Si(100)-(2×1):Cl with one Cl per dimer atom, etch step (*Si)2(*SiCl)Si• + PF5(g) → (*Si)2(*SiCl)SiF + PF4(g) (the dangling bond taking F from PF5), supercell cross-section 1.18 nm² by rev-vdW-DF2//r²SCAN+rVV10 (remark: not checked against measurements) -> adsorption energy before reaction (negative if bound) -0.21 eV, reaction energy (from the separated reactants to the separated products) -0.32 eV, reaction energy (from the separated reactants to the adsorbed products, before desorption) -0.55 eV, desorption energy of the gaseous product 0.24 eV
amorphous ternary oxide containing gallium and zinc in a mole ratio of 2 to 1, Ga atom (bonded to 5 O at 1.82 to 2.03 Å), non-defective cell, melt-quench realization 3 by LAK on r²SCAN geometries (remark: such values missed their lab check; a learned potential made the glass) -> quadrupole coupling C_Q of ⁷¹Ga -12.5 MHz
additional rhodium atom in the amorphous SrTiO<sub>3</sub> matrix, 0 charge state, average over supercells by PBEsol on r²SCAN geometries (remark: not checked against measurements; a learned potential made the glass) -> barrier to migrate 10 Å from its lowest site 1.47 eV
the aqueous cleavage of the Si-O bond of SiF3-OSiH3 (a cluster model of SiO2) by H3PO4, 1 further explicit water, etchant at 1 mol/L, associative path by ωB97M-V/C-PCM//B3LYP-D4 (remark: this method missed its lab check) -> Gibbs energy barrier at 25 °C (largest rise from the reactants or any minimum reached first) 54.9 kJ/mol, log10 of the Eyring rate per bond in s⁻¹ (25 °C, 1 mol/L of etchant) 3.2
Ge(111) covered by 1 ML H (one per top Ge atom), etch step (*Ge)3Ge(CH3) + HF(g) → (*Ge)2GeF(CH3) + *GeH (HF breaking the Ge-Ge back bond), 1.25 nm^2 surface supercell by transition-state theory on RPBE//r²SCAN+rVV10 (remark: r2SCAN+rVV10 missed its lab check on barriers) -> log10 of the rate of crossing the barrier in s⁻¹ (from the gas at 1 Torr, per free site, 25 °C) -33.7, log10 of the rate of crossing the barrier in s⁻¹ (from the gas at 1 Torr, per free site, 250 °C) -18.1, log10 of the rate of crossing the barrier in s⁻¹ (from the gas at 1 Torr, per free site, 600 °C) -9.7
free-standing (001) slab of monoclinic (P21/c) ZrO<sub>2</sub> with 6 cation layers, 2×1 cell, bare, doped with 1 N for O and 1 F for O per 54 Å² cell, dopants in the outermost cation layer by r²SCAN+rVV10 (remark: not checked against measurements) -> solution energy (taking up HF and NH3 and giving off H2O) 1.024 eV per N, change on doping in the vacuum-level step (face near the dopants minus far face) -0.29 eV
gaseous SnEtCl3, name: trichloro(ethyl)tin by G0W0@ωB97X-D3(BJ)//ωB97X-D3(BJ) (remark: not checked against measurements) -> binding energy of occupied level 14 (counted from the highest, with levels of like energy grouped) 25.0 eV, binding energy of occupied level 15 (counted from the highest, with levels of like energy grouped) 25.6 eV
reaction Rh(acac)(cod)* → Rh(acac)* + cod* on Rh(111) precovered with 4.5 C2H5 per nm², 1.57 nm² cell, acac: acetylacetonate, cod: 1,5-cyclooctadiene by optB88-vdW//rev-vdW-DF2 (remark: the same calculation in rev-vdW-DF2 missed its lab check on clean surfaces' barriers; the clean surface's value is doubtful; it binds differently on the clean surface) -> energy of the transition state less that on the clean surface, both relative to the gas 2.59 eV
bare Co(0001), ordered monolayer of the sulfonic acid C10H5F17O3S (R-SO3H → RSO3* + ½ H2, R = 1H,1H,2H,2H-perfluorodecyl) by optB88-vdW on rev-vdW-DF2 geometries (remark: this kind of calculation missed its lab check) -> packing density with the lowest energy per molecule (out of 2.72, 3.17 and 3.81) 3.81 molecules/nm²
slab model of the orthorhombic Pca21 Hf<sub>0.5</sub>Zr<sub>0.5</sub>O<sub>2</sub> (011) surface (free-standing, 8 cation layers), P<sub>s</sub> along c, interleaved Hf and Zr atomic layers, double-sided NH<sub>3</sub> adsorption, 3 per side per 37 Å² cell by one-shot HSE06 on r²SCAN+rVV10 orbitals and geometries (remark: not checked against measurements; the bare film is only metastable; it may have no barrier to the lower form; some molecules are loosely bound and turn easily; sensitive to the arrangement of H; only metastable) -> change in ionisation energy from the bare film (from the bulk band edge, mean of both faces) -0.96 eV
hydroxylated (101) face of α-cristobalite SiO<sub>2</sub> with 4.9 OH nm⁻² present as single silanols, band of the Si-O stretch of OH bonded to Si (mixed with the motion of the slab's own bonds; 2 modes per cell) at the reacting site after the step O-MoCl4* + SiH4 → O-MoHCl3* + SiH3Cl (earlier: MoCl5 binds at O-H and loses Cl as HCl), supercell cross-section 1.6 nm² by r²SCAN+rVV10 (remark: noisy force constants; the product may have lower forms) -> Cartesian force constant between the bond's two atoms (along the bond) 27.5 eV/Å², share of the named motion in the band 77 %
amorphous ternary oxide containing indium and gallium in a mole ratio of 2 to 1, In atom (with a share of the trapped electrons; neighbours O at 2.13, 2.19 and 2.40 Å; nearest metal In at 3.12 Å; 4.07 Å from the defect) at an O vacancy holding one H (charge -1; as H on metal; the missing O was bonded to 4 In; nearest metals In at 2.0 Å, In at 2.2 Å, In at 2.4 Å, In at 2.6 Å and Ga at 3.4 Å) by LAK on r²SCAN geometries (remark: such values missed their lab check, which had only other elements; a learned potential made the glass; it may ionize in a larger cell; metals trap two of the electrons, and in HSE06 such forms are almost never as stable as charge +1; includes a lasting rearrangement of the glass) -> quadrupole coupling C_Q of ¹¹⁵In 266 MHz, field-gradient asymmetry η 0.81
the intermediate in the aqueous oxidation of the Ge-H bond of Ge(GeH3)(OH)2-H (a cluster model of germanium) by H2O2, 3 further explicit waters, etchant at 1 mol/L, multistep oxidation; at this point: adduct by B3LYP-D4/C-PCM -> Ge-H distance (bond to the leaving group) 1.541 Å
a-InGaZnO (In:Ga:Zn = 1:1:2), O atom (bonded to 2 In and 2 Zn at 1.90 to 2.29 Å), non-defective cell, melt-quench realization 8 by LAK on r²SCAN geometries (remark: such values missed their lab check; a learned potential made the glass) -> quadrupole coupling C_Q of ¹⁷O 1.97 MHz
O interstitial near the interface between Al<sub>2</sub>O<sub>3</sub> and Ga-terminated GaAs(001), 8.1 Å into the GaAs from interface 2, the lower cation-terminated (001) face of GaAs against Al2O3, bonded to 1 As + 1 Ga at charge 0, bonded to 4 Ga at charge -2 by TASK (remark: one site in one model; shallow levels aren't counted) -> stable charge with the Fermi level at the VBM of GaAs 0.00 e, stable charge with the Fermi level at the CBM of GaAs -2 e
galena (lead sulfide) [Fm-3m], iodine-on-sulfur substitution (I<sub>S</sub>), growth conditions chosen to minimise the dopant's formation energy, chemical potentials of -1.1 eV (I) and -1.34 eV (S) referenced to the elements by r²SCAN+rVV10 with HSE06 band edges + a hydrogenic model with r²SCAN's band mass (remark: not checked against measurements) -> formation energy with Fermi level at valence band top (charge 0) 0.80 eV
adsorbed CH<sub>3</sub>C(O)CC(CH<sub>3</sub>)O on Co/Si-terminated CoSi<sub>2</sub>(110) by rev-vdW-DF2 (remark: this method missed its lab check; the surface itself rearranges) -> formation energy (against CH4(g), H2O(g) and H2(g)) 4.03 eV
reduced-density amorphous InGaZnO<sub>4</sub> (ρ = 5.53 g cm⁻³), In atom (neighbours O at 2.10, 2.15, 2.26 and 2.49 Å; H at 2.44 Å; nearest metal Zn at 2.72 Å; 2.27 Å from the defect) with the most spin in its sphere at an O vacancy holding one H (charge 0; as H on metal; the missing O was bonded to 1 In, 1 Ga and 1 Zn; nearest metals Ga at 1.7 Å, Zn at 2.2 Å, In at 2.3 Å, Ga at 2.8 Å and Ga at 3.3 Å) by r2SCAN (remark: not checked against measurements; a learned potential made the glass; it may ionize in a larger cell; this method's Ga and In couplings were 30 to 70% too small in two measured radicals; the isotropic part lacks core polarization; this form is never the stable one in HSE06) -> isotropic ¹¹⁵In hyperfine coupling 6878 MHz, principal ¹¹⁵In hyperfine value (smallest in size) 6826 MHz, principal ¹¹⁵In hyperfine value (middle in size) 6828 MHz, principal ¹¹⁵In hyperfine value (largest in size) 6978 MHz
an extra Ir atom in amorphous TiSi2O6, charge +2, Fermi level at mid-gap, mean over cells' lowest sites by DD-PBE0 on r²SCAN geometries (remark: not checked against measurements; a learned potential made the glass; the glass settled further in some cells) -> solution energy (against a free Ir atom) -3.33 eV
SiO2 on 4H-SiC(1-100), O atom (bonded to 1 H at 0.96 Å and 1 Si at 1.64 Å with an angle of 114°; bonded to the added H; 1.7 Å into the amorphous SiO2 from the interface) at interstitial H (charge 0; spin moment 1 μB; 1.8 Å into the amorphous SiO2 from the interface) in a stack by r²SCAN ΔSCF on HSE06 geometries (remark: atoms' shifts narrowly missed their lab check; one small model of the interface; the mean of any spin-split line; its carriers may lie in a trap of the stack's own; the H stays a proton, with its electrons on the stack's own atoms) -> core-level O 1s binding-energy shift (relative to the mean line inside the amorphous SiO2 without the defect) -0.40 eV
amorphous ternary oxide containing indium and zinc in a mole ratio of 5 to 1, O atom (bonded to 4 In; 2.99 Å from the defect) (the lower in coupling of 2 such) at an O vacancy with one H 2.8 Å away (charge -1; as H on metal; the missing O was bonded to 2 In and 1 Zn; the metals nearest to the vacant site are In at 1.8 Å, Zn at 1.9 Å, In at 2.5 Å, Zn at 2.7 Å and In at 3.6 Å) by r2SCAN (remark: such values missed their lab check; a learned potential made the glass; it may ionize in a larger cell; metals trap two of the electrons, and in HSE06 such forms are almost never as stable as charge +1) -> quadrupole coupling C_Q of ¹⁷O -1.81 MHz, field-gradient asymmetry η 0.77
interstitial H near the interface of HfO2 on In-terminated InAs(001), 4.7 Å into the amorphous HfO2 from interface 2, the lower cation-terminated (001) face of InAs against HfO2, bonded to 1 O at charge +1, bonded to 2 Hf at charge -1 by r2SCAN (remark: one site in one model; shallow levels aren't counted) -> stable charge across the gap of InAs 1 e
Cd-doped 4H-SiC (P6₃mc, 1.3×10²¹ cm⁻³, 2.78% of C sites substituted), periodic neutral impurity centers of 3m symmetry, hexagonal site with a first shell of 4 Si, pristine r2SCAN lattice vectors, non-SOC calculation by TASK on r²SCAN geometries (remark: not checked against measurements; another form is close in energy, and other methods may prefer it) -> band velocity relative to the undoped band's (corrected for the array's band folding, valence band, at the level that one hole per dopant would reach) 0.91, spectral weight kept by the unfolded band (valence band, at the level that one hole per dopant would reach) 77 %, share of the band on Cd (valence band, at the level that one hole per dopant would reach) 0.3 %, share of the band on the replaced atom before doping (valence band, at the level that one hole per dopant would reach) 2.1 %
Si2Cl6 adsorbed on Co/Si-terminated CoSi(100) precovered with 1.3 iPr-amd per nm², 1.56 nm² cell, iPr-amd: N,N'-diisopropylacetamidinate by rev-vdW-DF2 (remark: this method missed its lab check on clean surfaces; an adsorbed state may be short-lived; the clean surface's cell may differ in width) -> change in adsorption energy from the clean surface (positive if weaker) 0.39 eV
(0001)-oriented AlN with three-quarters of a monolayer of fluorine atoms, referenced to the topmost aluminum layer, surface Al atom (bonded to 3 N and F; 1.8 Å below the adsorbate-free surface's top heavy atom) beside intact adsorbed InMe3, surface coverage 1.00 nm⁻² by HSE06 ΔSCF on r²SCAN+rVV10 geometries (remark: its lab check passed, but had no case like this; the slab has an unscreened polarization field; partly dissociated, with a bond stretched by over 18%; the slab's own field lowers the top's lines by roughly 0.55 eV against the substrate's; its calibration, in a metal, may not carry over; at best metastable, as a reacted form is lower; a bond of the surface opens) -> core-level Al 2p3/2 binding energy (from the vacuum level of the adsorbate-free surface, calibrated to one measured line) 80.98 eV
amorphous ternary oxide containing gallium and zinc in a mole ratio of 5 to 1, O atom (bonded to 3 Ga; to 2 Ga without the defect; 3.25 Å from the defect) at interstitial H (charge +1; as a hydroxyl; nearest metals Ga at 2.4 Å, Zn at 2.5 Å, Ga at 3.0 Å, Ga at 3.1 Å and Ga at 3.2 Å) by LAK on r²SCAN geometries (remark: such values missed their lab check; a learned potential made the glass) -> quadrupole coupling C_Q of ¹⁷O 4.54 MHz
hafnon (hafnium silicate), lanthanum–phosphorus complex (La<sub>Hf</sub>–P<sub>Si</sub>), net charge 0 e by r2SCAN (remark: such values missed their lab check) -> initial-state O 1s binding-energy shift from the perfect crystal (mean over 2 atoms 1.4 Å from the defect's centre) 0.67 eV, initial-state O 1s binding-energy shift from the perfect crystal (mean over 2 atoms 2.5 Å from the defect's centre) -0.51 eV, initial-state O 1s binding-energy shift from the perfect crystal (mean over 2 atoms 2.8 Å from the defect's centre) 0.91 eV, initial-state O 1s binding-energy shift from the perfect crystal (mean over 2 atoms 2.9 Å from the defect's centre) -0.44 eV, initial-state O 1s binding-energy shift from the perfect crystal (mean over 2 atoms 3.8 Å from the defect's centre) -0.36 eV, initial-state O 1s binding-energy shift from the perfect crystal (mean over 2 atoms 4.5 Å from the defect's centre) 0.06 eV
ceria (CeO<sub>2</sub>) [Fm-3m], rhodium-on-cerium substitution (Rh<sub>Ce</sub>) by HSE06 -> distance from the Rh atom to its nearest neighbour, O (charge -2) 1.96 Å, displacement of the Rh atom from the lattice site (charge -2) 1.18 Å, distance from the Rh atom to its nearest neighbour, O (charge -3) 2.02 Å, displacement of the Rh atom from the lattice site (charge -3) 1.36 Å
β-ZrF<sub>4</sub>(100) surface, ligand transfer F* + SiFCl3 → Cl* + SiF2Cl2, which hands Cl to a top Zr atom (originally bonded to 6 F), 1.54 nm^2 surface supercell by RPBE//r²SCAN+rVV10 (remark: not checked against measurements) -> adsorption energy before reaction (negative if bound) 0.43 eV, reaction energy (from the separated reactants to the adsorbed products, before desorption) 0.66 eV, reaction energy (from the separated reactants to the separated products, in the surface's lowest form found) -0.09 eV
rutile titanium dioxide, chromium-on-titanium substitution (Cr<sub>Ti</sub>), total magnetization (μB): 1 for q = +1, 2 for q = 0 by r2SCAN (remark: depends on the cell's size; such values missed their lab check) -> effective phonon energy (charge +1, along the +1/0 configuration coordinate) 29 meV, relaxation energy (charge 0, from the geometry of charge +1) 0.88 eV, Huang Rhys factor (charge 0, from the geometry of charge +1) 29, effective phonon energy (charge 0, along the +1/0 configuration coordinate) 24 meV, emission width at 0 K (electron capture at charge +1) 0.47 eV
S diffusion along the coincidence interface of Ir(111) with two sheets of graphene, 13:16 surface unit cell match, twist angle 13.9°, graphene strain -0.5% and -0.5% by RPBE+D4 (remark: the same calculation in r2SCAN missed its lab check; an idealized interface) -> migration barrier of the S interstitial or interstitialcy (along [-101]) 0.85 eV, migration barrier of the S interstitial or interstitialcy (along [1-21]) 0.85 eV
additional antimony atom in the amorphous Ru<sub>50</sub>Zr<sub>50</sub> matrix, inserted into the largest voids, then relaxed, average over sites by r2SCAN (remark: this method missed its lab check; a learned potential made the glass; single hops understate the barrier to diffusion) -> barrier of the easiest single hop 1.21 eV